First-principles data

[LAK on r²SCAN geometries] amorphous InGaZnO4 of low density (5.53 g/cm³), O atom (neighbours In at 2.07 Å (which has 5 O), In at 2.13 Å (6 O), In at 2.18 Å (6 O); 2.93 Å from the defect) at an O vacancy (charge +1; the missing O was bonded to 3 In and 1 Ga; nearest metals Ga at 1.8 Å, In at 2.3 Å, In at 2.5 Å, In at 2.7 Å and Ga at 3.3 Å) (remark: a learned potential made the glass; this form is never the stable one in HSE06): spin-up minus spin-down s-electron count in the atomic PAW sphere = 0.008 electrons, p contribution to the atom's net spin in its projector augmented-wave (PAW) sphere = 0.057 electrons
[HSE06 on r²SCAN geometries] a-InGaZnO (In:Ga:Zn = 1:3:2), O atom (neighbours Ga at 1.85 Å (which has 4 O), Ga at 1.86 Å (3 O), In at 2.15 Å (5 O); 3.1 Å from the defect) at an O vacancy holding one H (charge 0; as H on metal; the missing O was bonded to 3 Ga; nearest metals Ga at 1.7 Å, Ga at 2.0 Å, Ga at 2.1 Å, Ga at 3.4 Å and Ga at 3.6 Å) (remark: a learned potential made the glass; this form is never the stable one in HSE06): spin-up minus spin-down s-electron count in the atomic PAW sphere = 0.008 electrons, p contribution to the atom's net spin in its projector augmented-wave (PAW) sphere = 0.106 electrons
[LAK on r²SCAN geometries] a-InGaZnO (In:Ga:Zn = 1:3:6), Ga atom (neighbours O at 1.80, 1.83, 1.86 and 1.93 Å; nearest metal Zn at 3.02 Å; 3.93 Å from the defect) at an O vacancy (charge +1; the missing O was bonded to 1 Ga and 3 Zn; nearest metals Zn at 1.7 Å, Zn at 1.7 Å, Zn at 2.5 Å, Ga at 2.8 Å and Zn at 3.1 Å) (remark: a learned potential made the glass; this form is never the stable one in HSE06): spin-up minus spin-down s-electron count in the atomic PAW sphere = 0.002 electrons, p contribution to the atom's net spin in its projector augmented-wave (PAW) sphere = 0.002 electrons, d component of the site-projected spin magnetisation (PAW sphere) = 0.001 electrons
[HSE06 on r²SCAN geometries] a-InGaZnO (In:Ga:Zn = 5:1:6), O atom (neighbours Zn at 1.95 Å (which has 4 O), Zn at 1.95 Å (4 O), Zn at 2.02 Å (4 O), In at 2.26 Å (6 O); 2.46 Å from the defect) at an O vacancy holding two H (charge +1; as two H on metals; the missing O was bonded to 2 In and 1 Ga; nearest metals Ga at 1.7 Å, In at 2.1 Å, Zn at 3.1 Å, In at 3.3 Å and Zn at 3.3 Å) (remark: a learned potential made the glass; the structure isn't a minimum in HSE06; this form is never the stable one in HSE06): spin-up minus spin-down s-electron count in the atomic PAW sphere = 0.006 electrons, p contribution to the atom's net spin in its projector augmented-wave (PAW) sphere = 0.094 electrons
[LAK on r²SCAN geometries] a-GaZnO (Ga:Zn = 2:1), O atom (neighbours Ga at 1.82 Å (which has 4 O), Ga at 1.86 Å (3 O), Zn at 2.00 Å (4 O); 2.72 Å from the defect) at an O vacancy (charge +1; the missing O was bonded to 2 Ga and 1 Zn; nearest metals Ga at 1.9 Å, Zn at 2.3 Å, Ga at 2.4 Å, Ga at 2.9 Å and Ga at 3.3 Å) (remark: a learned potential made the glass; this form is never the stable one in HSE06): spin-up minus spin-down s-electron count in the atomic PAW sphere = 0.008 electrons, p contribution to the atom's net spin in its projector augmented-wave (PAW) sphere = 0.068 electrons
[LAK on r²SCAN geometries] a-InGaZnO (In:Ga:Zn = 1:1:2), In atom (neighbours O at 2.10, 2.19, 2.21 and 2.24 Å; nearest metal Zn at 3.06 Å; 2.08 Å from the defect) with the most spin in its sphere at an O vacancy (charge +1; the missing O was bonded to 2 In and 1 Ga; nearest metals In at 2.1 Å, Ga at 2.5 Å, In at 2.6 Å, Zn at 3.1 Å and In at 4.0 Å) (remark: a learned potential made the glass; this form is never the stable one in HSE06): spin-up minus spin-down s-electron count in the atomic PAW sphere = 0.163 electrons, p contribution to the atom's net spin in its projector augmented-wave (PAW) sphere = 0.084 electrons, d component of the site-projected spin magnetisation (PAW sphere) = -0.003 electrons
[LAK on r²SCAN geometries] a-Ga2O3, Ga atom (neighbours O at 1.90, 1.91 and 1.91 Å; H at 2.13 Å; nearest metal Ga at 2.96 Å; 1.97 Å from the defect) with the most spin in its sphere at an O vacancy holding one H (charge 0; as H on metal; the missing O was bonded to 3 Ga; nearest metals Ga at 1.8 Å, Ga at 2.0 Å, Ga at 2.2 Å, Ga at 3.2 Å and Ga at 3.3 Å) (remark: a learned potential made the glass; this form is never the stable one in HSE06): spin-up minus spin-down s-electron count in the atomic PAW sphere = 0.238 electrons, p contribution to the atom's net spin in its projector augmented-wave (PAW) sphere = 0.124 electrons, d component of the site-projected spin magnetisation (PAW sphere) = -0.007 electrons
[LAK on r²SCAN geometries] amorphous In-Ga-Zn oxide (In:Ga:Zn = 1:2:1), Ga atom (neighbours O at 1.81, 1.82 and 1.90 Å; nearest metal Zn at 2.78 Å; 1.78 Å from the defect) with the most spin in its sphere at an O vacancy (charge +1; the missing O was bonded to 1 In, 2 Ga and 1 Zn; nearest metals Ga at 1.8 Å, In at 1.9 Å, Ga at 2.1 Å, Zn at 2.5 Å and Zn at 3.5 Å) (remark: a learned potential made the glass; this form is never the stable one in HSE06): spin-up minus spin-down s-electron count in the atomic PAW sphere = 0.053 electrons, p contribution to the atom's net spin in its projector augmented-wave (PAW) sphere = 0.090 electrons, d component of the site-projected spin magnetisation (PAW sphere) = 0.018 electrons